{"compound": "hydroxylated α-cristobalite SiO2(101) (single silanols, 4.9 OH/nm²)", "system": "reaction O-H* + BCl3 + NH3 → O-BCl2* + NH3·HCl (first ligand exchange), A_cell = 1.63 nm²", "method": "r2SCAN+rVV10", "remark": "not checked against measurements", "energy of co-adsorbing both molecules before reaction, negative if bound [eV]": -1.40, "ΔE_rxn from separated reactants to products still adsorbed on the surface [eV]": -2.36}